Calculated properties

Calculations on CsLiZrF6 [P312, #149] ((0001) plane strained biaxially by +1.5%) with PBEsol yield a directional harmonic mean hole mass ⟨1/m_h*⟩⁻¹ of 2.581 m_e, a strain energy of 1.190 meV per atom and a mean in-plane normal stress in the tension-positive convention of 0.686 GPa.
With r2SCAN, we obtain for scheelite SrWO4 [I4_1/a, #88] (+3% [110] uniaxial strain) (remark: doubtful) a directional harmonic mean hole mass ⟨1/m_h*⟩⁻¹ of 2.448 m_e.
With PBEsol+D3(BJ), we obtain for SiC [P3m1, #156] (+1% [1-100] uniaxial strain) a directional harmonic mean hole mass ⟨1/m_h*⟩⁻¹ of 0.575 m_e. Experiment gives unstrained SiC (phase not stated) a hole mass of 1 m_e.
With TASK, we obtain for HfH2S2 [C2/m, #12] (remark: doubtful) a directional harmonic mean hole mass ⟨1/m_h*⟩⁻¹ of 0.440 m_e.
With r2SCAN, we obtain for SrTiV2O8 [P-3m1] (+3.6% biaxial strain in the (11-20) plane) (remark: doubtful) a directional harmonic mean hole mass ⟨1/m_h*⟩⁻¹ of 2.104 m_e.
Calculations on C6Br8O4 [P-1, #2] (under an applied pressure of 3 GPa) with LDA (remark: doubtful) yield a directional harmonic mean hole mass ⟨1/m_h*⟩⁻¹ of 1.398 m_e.
With rVV10, we obtain for C6F4I2 [P21/c] (-2% biaxial strain in the (001) plane) (remark: doubtful) a directional harmonic mean hole mass ⟨1/m_h*⟩⁻¹ of 1.567 m_e.
With PBEsol, we obtain for BaTi2O5 [C2/m, #12] (under an applied pressure of 12 GPa) a directional harmonic mean hole mass ⟨1/m_h*⟩⁻¹ of 2.373 m_e.
Calculations on scheelite-type CaMoO4 [I4_1/a, #88] with r2SCAN (remark: doubtful) yield a directional harmonic mean hole mass ⟨1/m_h*⟩⁻¹ of 2.156 m_e.
With r2SCAN, we obtain for Ba2Cu2Cd2Te5 [P1, #1] a directional harmonic mean hole mass ⟨1/m_h*⟩⁻¹ of 0.417 m_e.
With rev-vdW-DF2, we obtain for HfSn2PtS8 [P3m1, #156] a directional harmonic mean hole mass ⟨1/m_h*⟩⁻¹ of 2.071 m_e and a median photon energy of the optical transitions of 3.974 eV.
Calculations on cubic perovskite SrSiO3 with r2SCAN (remark: doubtful) yield a directional harmonic mean hole mass ⟨1/m_h*⟩⁻¹ of 0.893 m_e.
Calculations on GaBr2I [C2/m, #12] (under an applied pressure of 4 GPa) with rev-vdW-DF2 yield a directional harmonic mean hole mass ⟨1/m_h*⟩⁻¹ of 1.125 m_e.
Calculations on SrTaBr7 [P2_1/m, #11] with r2SCAN (remark: doubtful: the cells may differ in a second way, such as a distortion that only some of them made, so their differences needn't come from the stated change) yield a directional harmonic mean hole mass ⟨1/m_h*⟩⁻¹ of 5.721 m_e.
Calculations on HfV2WO10 [P4, #75] (under an applied pressure of 10 GPa) with SCAN (remark: doubtful) yield a directional harmonic mean hole mass ⟨1/m_h*⟩⁻¹ of 0.549 m_e.
With OFR2, we obtain for C26H8I2F14N2O4 [P-1, #2] (remark: doubtful) a directional harmonic mean hole mass ⟨1/m_h*⟩⁻¹ of 4.973 m_e.